Crystal & Case & Method & Remark & Result \\
\hline
CH₂NC(CH₃)NCH adsorbate on the Al/Ru-terminated RuAl(110) facet & - & optB88-vdW//rev-vdW-DF2 & the same calculation in rev-vdW-DF2 missed its lab check; some starts fell apart, so it may be short-lived & formation energy (against CH4(g), NH3(g) and H2(g)) 3.75 eV \\
tin-doped GaSb (F-43m) with a dopant concentration of 5.5×10²⁰ atoms/cm³ (3.12% of the gallium replaced) & periodic array of neutral dopants, at the undoped r2SCAN+rVV10 lattice, no spin-orbit coupling & LAK on r2SCAN geometries & not checked against measurements & shift on doping of the lowest level into which the conduction band edge splits -0.086 eV; spectral weight of the lowest level into which the conduction band edge splits 53 %; shift on doping of the second-lowest level into which the conduction band edge splits -0.012 eV; spectral weight of the second-lowest level into which the conduction band edge splits 45 % \\
interstitial hydrogen in amorphous indium scandium oxide (In:Sc = 5:1) & mean over sites & DD-PBE0 & a learned potential made the glass; not checked against measurements & transition level below conduction band (+1/-1, counting only the hydride at -1) -0.71 eV \\
the aqueous oxidation of the Al-As bond of AlCl2(H2O)-AsH2 (a cluster model of AlAs) by Br2 & 3 further explicit waters, etchant at 1 mol/L, multistep oxidation & ωB97M-V/C-PCM//B3LYP-D4 & this method missed its lab check; includes the metal's uptake of water; the metal may hold too few waters & Gibbs energy of the reactant complex relative to the separated reactants (25 °C) -6.9 kJ/mol; Gibbs energy of the intermediate relative to the separated reactants (with the bond whole and no new group other than water on the metal after the oxidant has split, 25 °C) -253.7 kJ/mol; Gibbs energy of the second transition state relative to the separated reactants (Al-As breaks, 25 °C) -248.5 kJ/mol; Gibbs energy of the product complex relative to the separated reactants (25 °C) -297.3 kJ/mol \\